Simulation summary

Calculations on AuRuTe4 in P2/m with r²SCAN+rVV10 yield a L* (CIELAB colour) of 76, a CIELAB a* of 1, a b* (CIELAB color) of 3 and a CIELAB chroma C* of 3.

With r2SCAN, we obtain for MgPd3Sn in C2/c a L* (CIELAB colour) of 79, a CIELAB a* of 3, a b* (CIELAB color) of 13 and a CIELAB chroma C* of 13.